Calculated properties

Compound & Symmetry & Theory & Volume [Å^3/atom] \\
\hline
RbSrBO3 & P63/mmc & r²SCAN & 16 \\
BiSc3S6 & P21/m & r2SCAN+rVV10 & 21 \\
BiSc16In15O48 & R3 & r2SCANh & 12 \\
La2IrCu3 & R-3m & r²SCAN & 18 \\